DFT results

PET-MAD-S 1.6+D3(BJ) (machine-learned potential) run on In3GaAl2N6 in P3m1 (remark: without LO-TO splitting) finished: highest zone-center phonon = 810 cm-1
PET-OMat-S (machine-learned potential) run on Ge2SiC in P-4m2 finished: volume = 16.8 Å³/atom
DFT (LDA) run on KHIBr in P63mc (remark: doubtful: it includes the strain energy of another functional's geometry) finished: formation energy = -1.11 eV/atom
MACE-MPA-0 (machine-learned potential) run on Nb4B2SnTe in P-6m2, +2.4% uniaxial strain along [11-20] finished: lowest optical phonon at the zone centre (negative if imaginary) = 75.71 cm⁻¹
MACE-MPA-0 (machine-learned potential) run on Mg2Pb4S5Se in Pmm2 (remark: without LO-TO splitting) finished: highest zone-center phonon = 306 cm-1
DFT (PBEsol) run on Cu2CdGeTe4 in I-42m, at 2 GPa finished: lowest optical phonon at the zone centre (negative if imaginary) = 36.23 cm⁻¹
DFT (LDA) run on strontium telluride in P63/mmc, at 1.5 GPa (remark: without LO-TO splitting) finished: highest zone-center phonon = 175 cm-1
DFT (PBEsol) run on PtNiCuAl3 in P3m1 finished: density of states within about 0.2 eV of the Fermi level = 0.248 states/eV per atom, shear modulus (Hill average) = 59.96 GPa, Young's modulus (Hill average) = 160.7 GPa, elastic constant C11 = 279.5 GPa, elastic constant C12 = 124.7 GPa, elastic constant C13 = 98.83 GPa